First-principles data

Task: estimate the r2SCAN meta-GGA result for the 17 O atoms (those within 4 Å of the defect) at an O vacancy holding two H (charge 0; as two H on metals; the missing O was bonded to 3 In and 1 Zn; nearest metals In at 2.1 Å, In at 2.3 Å, Zn at 2.3 Å, In at 2.4 Å and Zn at 2.9 Å) in amorphous InGaZnO4 (remark: not checked against measurements; a learned potential made the glass; includes a lasting rearrangement of the glass).
Answer: site-averaged initial-state O 1s CLBE shift relative to the same sites without the defect 0.05 eV